Computed values

At the rev-vdW-DF2 on r2SCAN+rVV10 geometries level, one H2 molecule in vitreous As<sub>2</sub>Se<sub>3</sub> (energetically preferred site in one glass model, centered 3.09 Å from the nearest atom of the unperturbed network, closest approach H–Se at 2.98 Å) (remark: not checked against measurements; a learned potential made the glass) shows an E<sub>sol</sub> (vs. free gas, < 0 if bound) of -0.09 eV.

At the LDA level, polar orthorhombic Hf<sub>0.5</sub>Zr<sub>0.5</sub>O<sub>2</sub> (space group Pca2_1) with 6.25% of the cations replaced by La and 6.25% by Ta ((001)-oriented film, ε = +2% (biaxial), one Hf<sub>14</sub>Zr<sub>14</sub>La<sub>2</sub>Ta<sub>2</sub>O<sub>64</sub> special quasirandom structure, monodomain, x1 along the long cell axis, x3 along P referenced to fluorite) (remark: not checked against measurements) shows a piezoelectric modulus e<sub>33</sub> of -2.34 C/m², a piezoelectric modulus e<sub>31</sub> of -2.65 C/m², a piezoelectric modulus e<sub>32</sub> of -1.86 C/m², a piezoelectric modulus e<sub>15</sub> of -0.48 C/m² and a piezoelectric modulus e<sub>24</sub> of 0.56 C/m².

At the LDA on r2SCAN+rVV10 geometries level, a free-standing (111) film of 6 cation layers cut from polar orthorhombic (Pca21) ZrO2 (polar axis c, 1×2 cell, with 2 × (OH⁻ added on the positive face and H⁺ added on the negative face), doped with 2 Al for Zr and 1 O vacancy per 92 Å² cell, dopants in the outermost cation layer at the polarization's positive face) (remark: not checked against measurements; includes a lasting rearrangement of the host) shows an energy of solution with corundum consumed and monoclinic ZrO<sub>2</sub> released of 0.455 eV per Al.

At the rev-vdW-DF2 on r2SCAN+rVV10 geometries level, the reaction Ge-Se + NH3 → Ge-NH2 + H-Se of one molecule with one Ge-Se bond in vitreous GeSe (lowest value found among bonds of this type) (remark: barely checked against measurements; a learned potential made the glass; probably about 0.2 eV too low, to judge by coupled cluster on molecules) shows an energy of the transition state with respect to the separated reactants (free molecule and glass) of 0.95 eV.

According to ωB97M-V/SMD//B3LYP-D4, the second transition state in the aqueous cleavage of the Si-N bond of Si(SiH3)2(NH2)-NHSiH3 (a cluster model of silicon-rich nitride) by HF with H3O⁺ (3 further explicit waters, etchant at 1 mol/L, its parts already together, associative path; at this point: H transfer) has a Wiberg bond order (WBO) of the silicon–nitrogen bond to the leaving group of 0.69, an IAO charge on the central Si atom of 0.94 e and a leaving N atom charge (IAO) of -1.03 e.

At the B3LYP-D4/C-PCM level, the second intermediate in the aqueous cleavage of the Ge-Ge bond of Ge(GeH3)(OH)F-GeH3 (a cluster model of germanium) by HF (3 further explicit waters, etchant at 1 mol/L, associative path; at this point: with the bond broken and a new group on the center) shows a length of the Ge–Ge bond to the leaving group of 4.299 Å.

At the PBEsol on HSE06+D3(BJ) geometries level, an O dangling bond (backed by two Hf) (charge -1; 1.2 Å into the amorphous HfO2 from the interface; nearest its centre are O at 0.0 Å, Hf at 2.0 Å and Hf at 2.0 Å) in a stack of amorphous HfO2 on monolayer WS2 (remark: atoms' shifts narrowly missed their lab check; one small model of the interface) shows a defect-induced initial-state O 1s core-level shift for one atom 0.0 Å from the defect center of -1.66 eV, a defect-induced Hf 4f core-level binding energy shift (initial-state approximation, single atom at 2.0 Å from the defect centre, lower-valued of 2 groups there) of -0.64 eV, an initial-state Hf 4f BE shift due to the defect for the atom with the higher of 2 distinct values 2.0 Å from its center of -0.50 eV, a defect-induced initial-state O 1s core-level shift for one atom 2.6 Å from the defect center of -0.32 eV, a defect-induced O 1s core-level binding energy shift (initial-state approximation, single atom at 2.7 Å from the defect centre, lower-valued of 2 groups there) of -0.31 eV and an initial-state O 1s BE shift due to the defect for the atom with the higher of 2 distinct values 2.7 Å from its center of -0.16 eV.

At the transition-state theory on r2SCAN+rVV10 level, the reaction S-S + HBr → S-Br + H-S of one molecule with one S-S bond in amorphous GeS2 (at one 2.06 Å bond picked for a low product, with the attacked S bonded to 1 S and 1 Ge, and the leaving S to 1 S and 1 Ge at an angle of 114° to the bond) (remark: not checked against measurements; a learned potential made the glass; no tunnelling or back reaction) shows a log10 of the attempt frequency in s⁻¹ at 900 °C, including the zero-point energy factor of 10.7.

At the detailed balance with unit sticking on r2SCAN+rVV10//rev-vdW-DF2 level, Al(C2H5)2(EtCp) adsorbed on Al-terminated NiAl(100) (remark: the same calculation in rev-vdW-DF2 missed its lab check on binding energies; an adsorbate's ring lies on the surface, and has nearly left its metal; some starts fell apart, so it may be short-lived) shows a log10(k<sub>des</sub>/s⁻¹) at 200 °C of -12.1, a log10(k<sub>des</sub>/s⁻¹) at 300 °C of -6.4 and a log10(k<sub>des</sub>/s⁻¹) at 400 °C of -2.4.

According to PBEsol ΔSCF on HSE06 geometries, a Si atom (bonded to 3 O at 1.58 to 1.60 Å and 1 F at 1.68 Å; bonded to the added F; 2.0 Å into the amorphous SiO2 from the interface at the Ga face (0001) of GaN) at an O vacancy with added F (charge 0; spin moment 1 μB; 1.0 Å into the amorphous SiO2 from the interface at the Ga face (0001) of GaN) in a stack of slab of GaN with SiO<sub>2</sub>-covered polar faces (remark: atoms' shifts narrowly missed their lab check; one small model of the interface; the frozen core made Si's shifts 12% too large in test molecules) has an initial-state contribution to the Si 2p core-level shift relative to the same atom without the defect of 0.74 eV and a core-hole screening contribution to the Si 2p shift with respect to the same atom in the absence of the defect of 0.13 eV.

According to HSE06 on r2SCAN geometries, an O atom (bonded to 2 In and 2 Zn at 1.95 to 2.45 Å) in a-In–Ga–Zn–O with cation ratio In:Ga:Zn = 1:1:2 (defect-free, melt-quenched sample 7) (remark: such values missed their lab check; a learned potential made the glass) has an electric quadrupole coupling constant C_Q of the O-17 nucleus of -2.62 MHz.

At the r2SCAN-D4//ωB97X-D3(BJ) level, the reactant adduct in the vapor-phase ligand-exchange step MoO(CH<sub>3</sub>)Cl<sub>3</sub> + Al(CH<sub>3</sub>)<sub>3</sub> → MoO(CH<sub>3</sub>)<sub>2</sub>Cl<sub>2</sub> + Al(CH<sub>3</sub>)<sub>2</sub>Cl (singlet spin state) (remark: not checked against measurements) shows a H(298 K) − ΣH(free reactants, 298 K) of -35.3 kJ/mol.

According to r2SCAN on r2SCAN+rVV10 geometries, a surface C atom (bonded to H and 3 Si; level with the adsorbate-free surface's top heavy atom) beside reacted EtOH (split into C2H5O (on Si) and H (on C)) on bare 4H-SiC(11-20) (θ = 0.93 nm⁻²) (remark: other products may be lower) has a Bader atomic charge q(C) in the electronic ground state of -2.15 e and a net Bader charge of the core-ionized carbon atom, core-hole charge included of -2.07 e.

According to r2SCAN with HSE06 band edges, a Co interstitial in B-Nb<sub>2</sub>O<sub>5</sub> (remark: a lower state may be missing; less sure for a partly filled d or f shell; the host's gap is unsure) has an ε(3+/4+) − E<sub>v</sub> of 1.08 eV, an E<sub>c</sub> − ε(3+/4+) of 2.98 eV, an ε(2+/3+) − E<sub>v</sub> of 2.42 eV, an E<sub>c</sub> − ε(2+/3+) of 1.64 eV, an ε(1+/2+) − E<sub>v</sub> of 2.99 eV and an E<sub>c</sub> − ε(1+/2+) of 1.07 eV.

According to LC-ωPBE-D3(BJ)/SMD//B3LYP-D4 with no outer waters, the solution-phase equilibrium C<sub>2</sub>H<sub>5</sub>NO<sub>2</sub> + [Hf(OH)<sub>2</sub>(H<sub>2</sub>O)<sub>6</sub>]²⁺ ⇌ [Hf(C<sub>2</sub>H<sub>4</sub>NO<sub>2</sub>)(OH)(H<sub>2</sub>O)<sub>4</sub>]²⁺ + 3 H<sub>2</sub>O (solvent: water) (ligand, in any protonation state: acetohydroxamate) (remark: not checked against measurements, and ωB97M-V/SMD's mean absolute error on binding constants is 9.3 log units) has a common logarithm of the reaction equilibrium constant at 25 °C of 14.0.

According to ωB97M-V//ωB97X-D3(BJ), the gas-phase abstraction Pt(CH3)3Cp + CH3 → Pt(CH2)(CH3)2Cp + CH4 (remark: this method missed its lab check on activation energies) has an activation enthalpy at 298 K relative to the separated reactants on the doublet surface of 46.0 kJ/mol.

At the HISS level, H_i in a-In-Zn-O (In:Zn = 2:1) (168-atom model no. 8, E<sub>F</sub> = E<sub>CBM</sub>, chemical potential from ½H<sub>2</sub>) (remark: a learned potential made the glass; the activation energy is too high, to judge by measurements; corrected for the glass's own relaxation) shows a formation plus migration energy for long-range diffusion, from the lowest-energy site, charge state +1 of 0.18 eV.

According to binary-encounter-Bethe (BEB) theory on Hartree-Fock orbitals with an ωB97M-V threshold, gaseous NiCl2(tmeda) (name: dichloro(tetramethylethylenediamine)nickel) (remark: not checked against measurements) has a Maxwell-averaged electron ionisation rate coefficient ⟨σv⟩ at T<sub>e</sub> = 2 eV of 6.5e-16 m³/s, a Maxwell-averaged electron ionisation rate coefficient ⟨σv⟩ at T<sub>e</sub> = 3 eV of 5.2e-15 m³/s, a Maxwell-averaged electron ionisation rate coefficient ⟨σv⟩ at T<sub>e</sub> = 5 eV of 3.4e-14 m³/s and a Maxwell-averaged electron ionisation rate coefficient ⟨σv⟩ at T<sub>e</sub> = 10 eV of 1.8e-13 m³/s.

At the HSE06 level, a defect pair of a N-on-O antisite defect and a B-on-Si substitution in sinoite (N<sub>2</sub>OSi<sub>2</sub>) (charge -1, spin 1/2, about C1 symmetry, nucleus: Si with 4 N at 1.69 to 1.75 Å, 1.69 Å from the atom with the most spin) (remark: the isotropic part lacks core polarization) shows an A<sub>iso</sub>(²⁹Si) of 37.8 MHz and a ²⁹Si anisotropic hyperfine parameter b (with A∥ = a + 2b) of -1.70 MHz.

According to r2SCAN with HSE06 band edges, an Al interstitial in MgSe<sub>4</sub>Zn<sub>3</sub> (space group P-43m) (alloy with ordered site occupancies, growth conditions best suited to forming the defect, μ_Al − μ_Al(elemental) = -0.07 eV) (remark: a lower state may be missing; not checked against measurements) has a defect formation energy of the +2 charge state for E<sub>F</sub> at the valence band edge of -0.43 eV and a defect formation energy of the -1 charge state for E<sub>F</sub> at the valence band edge of 6.42 eV.

At the r2SCAN-D4/SMD//B3LYP-D4 level, the aq. reaction producing HCl + Ge(OH)<sub>3</sub>(OSiH<sub>3</sub>) from HOCl + Ge(OH)<sub>3</sub>(SiH<sub>3</sub>) (solutes in molecular (undissociated) form, 1 M in pure water, implicit solvation only) (remark: checked against only a few measurements) shows a ΔG of reaction (25 °C) of -355.2 kJ/mol.

According to PBEsol ΔSCF on r2SCAN+rVV10 geometries, a C atom (bonded to 2 H, O and C; one of 4 alike) of intact adsorbed Hf(OEt)4 on amorphous SiO<sub>2</sub> with a surface OH density of 4.1 nm⁻² (θ = 0.34 nm⁻²) (remark: its lab check passed, but had no case like this; one small patch, and a learned potential made the glass; the surface is metastable, as it has a lower form; at best metastable, as a reacted form is lower) has a C 1s core-level binding energy (CLBE, from the surface's pre-adsorption vacuum level, aligned to one measured peak) of 291.85 eV.

At the r2SCAN+rVV10 level, polar orthorhombic (Pca21) ZrO2 with Ga on 3.12% of the cation sites and V on 3.12% of the cation sites (stress-free, one quasi-random Zr30GaVO64 cell, uniform polarization reversal with the polar and spacer layers swapping roles) shows an average volume per cation in the transition-state structure of 33.89 Å^3 and a computed energy gap (at the transition state) of 2.43 eV.

According to rev-vdW-DF2, an ordered monolayer of the alkene C14H28 (C-H* + R-CH=CH2 → C-CH2CH2R*, R = dodecyl) on diamond(111):H at full coverage (one H per topmost C atom) (1-molecule cell, 4.56 molecules/nm²) (remark: not checked against measurements) has a monolayer formation energy per molecule from the uncoated substrate and the vapor (negative values favorable) of -1.32 eV and a grafting energy per unit area from the vapour onto the ungrafted surface (negative = favourable) of -6.0 eV/nm².

According to rev-vdW-DF2//r2SCAN+rVV10, the ligand transfer F* + HCOOH → HCOO* + HF, which hands HCOO to a top Zr atom (originally bonded to 6 F) on β-ZrF<sub>4</sub> (100) facet (1.54 nm² surface cell) (remark: not checked against measurements; the product has a lower form) has an overall reaction energy, separated reactants to separated products of 0.55 eV and a reaction energy of the product desorption step of 0.68 eV.

At the r2SCAN level, an In atom (with a share of the trapped electrons; neighbours O at 2.15, 2.24, 2.29 and 2.29 Å; nearest metal In at 2.88 Å; 2.81 Å from the defect) at interstitial H (charge -1; as a hydroxyl; nearest metals In at 2.5 Å, Ga at 2.7 Å, In at 2.8 Å, In at 2.8 Å and In at 3.1 Å) in amorphous In-Ga-O with In:Ga = 3:1 (remark: not checked against measurements; a learned potential made the glass; metals trap two of the electrons, and in HSE06 such forms are almost never as stable as charge +1; without the cell's charged background, about 0.2 eV higher per unit of positive charge; with the core hole its sign may differ) shows an initial-state In 1s binding energy relative to the average for indium in the defect-free film of 0.22 eV and an initial-state contribution to the In 1s binding energy shift, referenced to the same atom with no defect present of -0.19 eV.

According to RPBE at r2SCAN's lattice, Al on Ga's site next to interstitial N in wurtzite GaN (space group P63mc) (charge +1, Cs symmetry) has a bond length r(N–N) in the defect center of 1.275 Å and an average distance between the defect Al atom and 4 neighboring N atoms of 1.867 Å.

According to PBEsol on r2SCAN+rVV10 geometries, a short-circuited Ru(0001)/Hf<sub>0.5</sub>Zr<sub>0.5</sub>O<sub>2</sub>(111)/Ru(0001) capacitor with a polar Pca2_1 film (6 cation planes thick, ordered alloy, hcp Ru strained to fit the film, abrupt single-domain model, polarization counted from cubic fluorite, with Mg in place of all the outermost cations and 1 O removed for each outermost cation at its top interface, polarized away from the top interface) (remark: the same calculation in HSE06 missed its lab check) has an n-type SBH (polarization away from the interface) of 2.55 eV, a φ<sub>Bn</sub> at the interface where P points from the film into the electrode of 1.68 eV, a p-type Schottky barrier with polarisation pointing away from the interface of 1.45 eV and a hole injection barrier at the electrode to which the polarization points of 2.31 eV.

According to rev-vdW-DF2, the surface reaction NH<sub>3</sub>* + I* → NH<sub>2</sub>* + HI* on an Mo/Si-terminated tetragonal MoSi<sub>2</sub>(110) slab (remark: not checked against measurements) has a Δ<sub>r</sub>E for separately adsorbed species of 1.26 eV.

At the harmonic transition-state theory on RPBE//rev-vdW-DF2 level, the reaction Rh(C2H4)2(Cp)* → Rh(C2H4)(Cp)* + C2H4* on Rh(111) precovered with 5.1 O per nm² (surface cell area 1.57 nm²) (remark: any barrier to entering the layer is left out; only an estimate, as no saddle converged; may be too fast, as any rise to the separated fragments isn't counted) shows a log10 of the reactive uptake coefficient at 300 °C, excluding site blocking by the layer of -18.5.

According to r2SCAN, one impact of a neutral 15 eV Ar atom on clean amorphous InGaZnO<sub>4</sub> surface (impinging along the normal, 0.1 Å off the middle of the widest gap between top atoms, lateral distances 1.13 Å to O sitting 1.8 Å below the top and 1.83 Å to Zn sitting 2.4 Å below the top, 0 K slab) (remark: not checked against measurements; one trajectory, not a mean; a learned potential made the glass) has an energy of the relaxed post-impact slab and all outgoing species at rest, relative to the initial slab plus the isolated projectile of 1.84 eV.

According to optB88-vdW//rev-vdW-DF2, the reaction RuCp2(g) + CH3OH(g) → Ru(s) + 2 CpH(g) + HCHO(g) (remark: this method missed its lab check, putting depositions too far uphill) has a free energy of reaction, ΔG<sub>r</sub>, at 200 °C and a partial pressure of 1 bar for each gas of 0.06 eV.